Simulation summary

r2SCAN meta-GGA predicts that an Sr atom dissolved interstitially in amorphous Si2N2O (q = +2, average of the lowest-energy sites of the cells) (remark: a learned potential made the glass; the guest binds to a flaw of the glass in some cells) has a Bader partial charge of strontium of 1.66 e and a total magnetization of 0.0 Bohr magnetons.
r²SCAN+rVV10 predicts that Sr adatom on free-standing 1L 1H-MoS2 with one top-face S atom exchanged for O (as adsorbed, bottom-side approach) has a Bader partial charge of strontium of 1.58 e, a closest Sr–S distance of 2.77 Å and a closest Sr–Mo distance of 3.55 Å.